## β-Ga2O3 (C2/m) with F on 1.11% of the O sites (6.3×10²⁰ cm⁻³), periodic array of neutral dopants, site beside 3 Ga (1 of them tetrahedral), at the undoped r2SCAN lattice, site symmetry m, no spin-orbit coupling
r2SCAN meta-GGA results
remark: not checked against measurements; another form is close in energy, and other methods may prefer it
Fermi level above the conduction band edge: 0.835 eV

## gaseous ZrCl3I, name: trichloroiodozirconium
ωB97X-D3(BJ) results
zero-point energy: 0.124 eV
lowest harmonic wavenumber: 76 cm-1
highest harmonic wavenumber: 440 cm-1